AsPF10 (space group P-1) | SevenNet-l3i5 (machine-learned potential) (remark: doubtful: it includes the strain energy of another functional's geometry) | formation energy from the elements -2.27 eV atom⁻¹
PbGeCSe (space group P3m1) | PET-OMAD-S (machine-learned potential) (remark: doubtful: it includes the strain energy of another functional's geometry) | formation energy from the elements 0.38 eV atom⁻¹
ordered Mg0.25Cd0.5Hg0.25Se (space group Pmm2) | MACE-MPA-0 (machine-learned potential) | formation energy from the elements -0.68 eV atom⁻¹
CuPt7 (space group Fm-3m) | MACE-MPA-0 (machine-learned potential) | formation energy from the elements -0.07 eV atom⁻¹
Sn2S3Se, sheet | r2SCAN | formation energy from the elements -0.46 eV atom⁻¹
HfZrTiO6 (space group P3m1) | PBE | formation energy from the elements -3.20 eV atom⁻¹
Ga3SbAs2 (space group P3m1) | PBEsol | formation energy from the elements -0.22 eV atom⁻¹
ordered Al0.125Sc0.75In0.125N (space group C2/m) | LDA | formation energy from the elements -1.95 eV atom⁻¹
K2TeCl3I3 (space group R3m) | PBEsol | formation energy from the elements -1.09 eV atom⁻¹
Ba2PbSnO6 (space group Fm-3m) | RPBE | formation energy from the elements -1.73 eV atom⁻¹
V3Ni2Ge (space group Fd-3m) | PBE | formation energy from the elements -0.14 eV atom⁻¹
AgFeGe2O6 (space group C222) | PBE+U | formation energy from the elements -1.65 eV atom⁻¹